Calculated properties

| crystal | system | functional | remark | isotropic ¹³C hyperfine coupling constant [MHz] | ¹³C anisotropic hyperfine parameter b (A∥ = a + 2b) [MHz] |
|---|---|---|---|---|---|
| 4H-silicon carbide | interstitial C (C_i), 4H polytype, charge -1, spin 1/2, about Cs symmetry, nucleus: C with 4 Si at 1.82 to 1.92 Å, 3.7 Å from the atom with the most spin, mean of 2 alike | r2SCAN on HSE06 geometries | in a test radical the isotropic part was over 25% off the all-electron value | 10.9 | 2.01 |